Calculated properties

CuTi2Se4 (space group Fd-3m) by r²SCAN => formation energy from the elements -1.1 eV atom⁻¹